Simulation summary

r²SCAN run on ScMgZn2 (space group Fm-3m), (211) slab finished: E_surf = 1.4 J/m2
r²SCAN run on LaScP2O2N4 (space group C2/c), (11-1) slab finished: E_surf = 0.9 J/m2
r²SCAN+rVV10 run on HfIrAs (space group Pnma), (100) slab finished: E_surf = 1.8 J/m2
r²SCAN+rVV10 run on ordered Ge0.5Si0.5C (space group P-4m2), (110) slab finished: E_surf = 2.9 J/m2
r²SCAN+U run on MgMnGe3O8 (space group P63mc), (11-22) slab (remark: may be polar) finished: E_surf = 1.1 J/m2
r²SCAN run on RuSb2O6 (space group P42/mnm), (001) surface finished: E_surf = 0.7 J/m2
r²SCAN run on Cs2Co3CuAs4 (space group C222), (010) slab finished: E_surf = 0.3 J/m2
r²SCAN run on Sc4SbS2 (space group Cmcm), (130) slab finished: E_surf = 0.8 J/m2
r²SCAN run on Co3IrGe3Sb6Te3 (space group R-3), (11-20) slab, no spin (remark: may be polar) finished: E_surf = 1.0 J/m2
r²SCAN run on Ca2Sc4SiS5 (space group P2/m), (11-2) surface finished: E_surf = 0.6 J/m2
r²SCAN run on LaAlTeO6 (space group P312), (10-10) surface finished: E_surf = 1.3 J/m2
r²SCAN run on NbW3 (space group Immm), (112) slab finished: E_surf = 3.3 J/m2